With v2-sregTM, we obtain for Bi$_{6}$In$_{2}$N (Fm$\bar{3}$m, no. 225) (remark: doubtful) a near-Fermi-level density of states (DOS, window half-width ≈ 0.2 eV) of 0.589 states/eV per atom.
With MS0, we obtain for Hf$_{2}$N$_{2}$Se (P6$_{3}$/mmc, no. 194) (+0.8% biaxial strain parallel to (0001)) a mean atomic volume of 14.9 A^3/atom.